Simulation summary

We ran DFT-PBEsol on carbon (C) in Fd-3m (in compression along [111], other stresses relaxed) and found that its compressive Cauchy stress at a compressive strain of 12% is 196.5 GPa, its compressive Cauchy stress at a compressive strain of 14% is 239.1 GPa, its compressive Cauchy stress at a compressive strain of 16% is 284.3 GPa, its compressive Cauchy stress at a compressive strain of 18% is 331.9 GPa, its compressive Cauchy stress at a compressive strain of 20% is 381.3 GPa and its compressive Cauchy stress at a compressive strain of 22% is 431.3 GPa. We ran rev-vdW-DF2 on SiCl2F adsorbed on Si-terminated IrSi(011) (axes b < a < c) (remark: some starts fell apart, so it may be short-lived) and found that its smallest bond length between Si of the adsorbate and Ir of the surface is 2.28 Å, its smallest bond length between Cl of the adsorbate and Si of the surface is 2.40 Å, its intramolecular F–Si bond length of the adsorbed species is 1.61 Å and its r_max(Si–Cl), adsorbate-internal bonds is 2.29 Å.